Computed values

Formula, Symmetry, System, Method, Remark, Result
amorphous InGaZnO4 (cooled at 270 K/ps), -, "O atom (bonded to 2 In, 1 Ga and 1 Zn; 3.05 Å from the defect) at interstitial H (charge -1; as H on metal; nearest metals Zn at 1.6 Å, In at 1.9 Å, Zn at 2.9 Å, In at 3.1 Å and Ga at 3.2 Å)", r2SCAN, "such values missed their lab check; a learned potential made the glass; usually not the lowest form at this charge; the sign means little, as η is near 1", oxygen-17 quadrupolar coupling C_Q 3.08 MHz; EFG asymmetry parameter η 0.90
amorphous phase of In-Ga-Zn-O with 2:2:1 cation stoichiometry, -, "In atom (neighbours O at 2.16, 2.17, 2.23, 2.25 and 2.34 Å; H at 1.84 Å; nearest metal Ga at 3.19 Å; 1.84 Å from the defect) at interstitial H (charge -1; as H on metal; nearest metals In at 1.8 Å, In at 1.9 Å, Ga at 2.7 Å, Ga at 3.2 Å and In at 3.4 Å)", r2SCAN, "not checked against measurements; a learned potential made the glass; usually not the lowest form at this charge; without the cell's charged background, about 0.2 eV higher per unit of positive charge; with the core hole its sign may differ", "ΔE_B(In 1s, initial state) with respect to the pristine-film In average -0.19 eV; defect-induced initial-state shift in the In 1s binding energy of the same atom -0.21 eV"
the gas-phase ion-pair formation e⁻ + ZrMeF → ZrMe⁺ + F⁻ + e⁻, -, -, PBE0-D3(BJ)//ωB97X-D3(BJ), not checked against measurements; a ground state's spin is unsure, thermodynamic threshold (T = 0 K) 9.57 eV
insertion channel of the gas-phase SiF₂ + BCl₃ reaction leading to BCl₂SiClF₂, -, -, ωB97X-D3(BJ), -, internuclear separation of the reacting B–Cl bond in the first reactant 1.74 Å; MBO(B–Cl) for the reacting bond in the first reactant 1.33; q_Hirshfeld(B) in the first reactant 0.16 e
bond scission of adsorbed CH₂NC(CH₂)N that gives CH₂CN* and CH₂N* on the Si-terminated (111) surface of NiSi₂, -, -, r2SCAN+rVV10//rev-vdW-DF2, the same calculation in rev-vdW-DF2 missed its lab check, activation barrier relative to the adsorbed reactant 0.77 eV
amorphous In-Zn oxide (In:Zn = 5:1), -, "O atom (bonded to 4 In; to 5 In without the defect; 3.59 Å from the defect) at an O vacancy (charge +2; the missing O was bonded to 3 In and 1 Zn; nearest metals Zn at 2.5 Å, In at 2.6 Å, In at 2.7 Å, In at 2.7 Å and In at 3.0 Å)", r2SCAN, "not checked against measurements; a learned potential made the glass; without the cell's charged background, about 0.2 eV higher per unit of positive charge; with the core hole its sign may differ", "ΔE_B(O 1s, initial state) with respect to the pristine-film O average 0.03 eV; defect-induced initial-state shift in the O 1s binding energy of the same atom 0.02 eV"
gas-phase DEA channel Ir(C₂H₄)(CO) + e⁻ → Ir(CO)⁻ + C₂H₄, -, -, B2GP-PLYP-D3(BJ)//ωB97X-D3(BJ), "not checked against measurements; includes a large, rough spin-orbit shift", thermodynamic threshold (T = 0 K) 0.22 eV
otherwise H-covered 4H-SiC(0001), -, "reaction BH3(g) → BH2* + H* (dissociative adsorption) at two neighbouring top atoms (bare Si and bare Si), 0.98 nm² cell", RPBE//r2SCAN+rVV10, not checked against measurements; its electronic state is in doubt, reaction energy relative to the separated reactants -2.36 eV
the reaction RuH2(PF3)* → RuH2* + PF3* on Ru/Si-terminated CsCl-type RuSi(110), -, -, rev-vdW-DF2, this method puts whole depositions too far uphill, reaction energy with each species adsorbed separately 0.16 eV
zinc-blende GaP, F-43m, "In on Ga's site, neutral, 1e20 defects/cm³", r2SCAN + T-matrix and Boltzmann transport, this method missed its lab check, average inverse relaxation time for phonon-defect scattering at 0.5 THz 0.0052 ns⁻¹; average inverse relaxation time for phonon-defect scattering at 1 THz 0.12 ns⁻¹; average inverse relaxation time for phonon-defect scattering at 1.5 THz 1.2 ns⁻¹; average inverse relaxation time for phonon-defect scattering at 2 THz 16 ns⁻¹; average inverse relaxation time for phonon-defect scattering at 3 THz 45 ns⁻¹
bare Ru(0001), -, "reaction MoO2Cl2 → MoOCl2* + O* at a full inhibitor layer of bis(dimethylamino)dimethylsilane (bound by SiMe2(NMe2)2 → SiC6H17N2* + ½ H2; 1.9 per nm²), 1.57 nm² cell", optB88-vdW//r2SCAN+rVV10, "not checked against measurements; the inhibitors move aside, over an unknown barrier; the top may be a constrained point on the way into the layer", "apparent barrier (transition state vs. separated reactants) -0.84 eV; E_TS(inhibited) − E_TS(uninhibited), each at its best site 1.63 eV"
Si2N2O, Cmc21, "vacancy of Si, net spin 1 μB at charge +1 and 0 μB at charge 0", HSE06, such values missed their lab check, 0 K emission peak width (FWHM) for capture of a CBM electron by the +1 charge state 0.66 eV